Computed values

Task: estimate the EAM (force field) result for the (112̄0) PdAu₂ surface (space group R3̄m) (5.7 Å thin film).
Answer: E_surf 1.29 J/m²